First-principles data

1. Pt2NiCu5 [Pbam]: DFT-r2SCAN density of states within about 0.4 eV of the Fermi level 0.695 states/eV per atom
2. BiPd5Se2, two-dimensional crystal: DFT-r2SCAN density of states within about 0.4 eV of the Fermi level 0.533 states/eV per atom
3. La6Cu3Zn11InGa9 [P2]: HSEsol (remark: doubtful: the average over energy may be far from the value at the Fermi level itself, and can even change the other way) density of states within about 0.4 eV of the Fermi level 0.336 states/eV per atom
4. InAu3Pd [C2/c, no. 15], Hg dopant on an In site, 1 in 6: DFT-PBEsol density of states within about 0.4 eV of the Fermi level 0.302 states/eV per atom